DFT results

We ran r2SCAN meta-GGA on BaPt2Zn3 in P6/mmm, #191 and found that its mass density is 10.24 g/cm³, its atomisation energy per atom is 3.57 eV atom⁻¹ and its electronic DOS g(E_F) is 0.33 per eV per atom.
We ran r2SCAN meta-GGA on PuHf2O6 in P21/c, #14 and found that its ΔE_f is -3.67 eV atom⁻¹.